According to r²SCAN+rVV10, La4IrTe3 [Cmmm] has an atomic volume of 32.7 Å³ per atom.